DFT results

formula  symmetry  case  functional  remark  result  lab value
cubic cadmium sulfide  F-43m  [110], [001] shear strain component = +0.75%  TASK  -  hole effective mass (harmonic mean over directions) 0.440 m_e  unstrained CdS (P63mc): hole mass 0.8 m_e (300 K)
V3CuO8  C2/m  +1% equibiaxial strain in (010)  LDA  doubtful: the result may have an error that comes from the set-up or the analysis  net magnetic moment μ 0.00 μ_B/atom  -
ordered Ta1.5Nb1.5Pt  Pmm2  -  HSE06  -  mean atomic volume 17.2 Å³ per atom  -
Cd4Mg2Se4TeS  Cm  -  PBEsol  -  electron effective mass 0.11 m_e  -
51R-silicon carbide  -  -  r2SCAN  -  electron effective mass 0.47 m_e  SiC (phase not stated): electron mass 0.6 m_e (mean value)
Zr27O49  P3m1  -0.8% biaxial strain in the (11-20) plane  PBEsol  doubtful: this method may have relaxed the cell to another structure than the given one  D(E) averaged from about 0.4 eV below to about 0.4 eV above EF 0.166 states/eV per atom  -
TiScBr6  R-3  -  r2SCAN  -  near-EF spin polarization 100 %; highest spin moment of any atom 0.932 Bohr magnetons  -
PbNiMgLi  F-43m  -  MACE-MPA-0 (machine-learned potential)  -  aggregate compressional wave velocity VP 3.801 km s⁻¹; transverse acoustic velocity vT in polycrystalline form 2.183 km s⁻¹; θD from elastic constants 282.7 K  -
2H-tantalum disulfide  P63/mmc  -  RPA@r2SCAN  -  energy per atom referenced to the R-3m structure -36.24 meV per atom  -
C5H5BrClN  Pca21  -  r2SCAN  -  electron effective mass 3.52 m_e  -
WU2  I4/mmm  -  HSE06  -  formation energy per atom 0.24 eV atom⁻¹  -
Ba2GeS3  C2/c  in the unit cell of Sr2GeS3  rSCAN  -  median optical transition energy 5.113 eV  -
CdCu2GeS3Te  Cm  -  MACE-MPA-0 (machine-learned potential)  -  mean atomic volume 22.5 Å³ per atom  -
Ru2TaP2  P-3m1  -  r2SCAN  -  D(E) averaged from about 0.2 eV below to about 0.2 eV above EF 0.639 states/eV per atom  -
ZnCu2CdSc4  R-3m  +1.5% equibiaxial strain in (0001)  r2SCAN  -  D(E) averaged from about 0.2 eV below to about 0.2 eV above EF 0.723 states/eV per atom; E(ε) − E(0) 4.674 meV per atom; average in-plane stress (σxx + σyy)/2 (tensile > 0) 2.602 GPa  -
NaNbO3 (sodium niobate)  P4mm  -  DD-RSH-CAM  -  computed band gap 4.05 eV  NaNbO3 (Pbcm): band gap 3.4 eV (photoconductivity)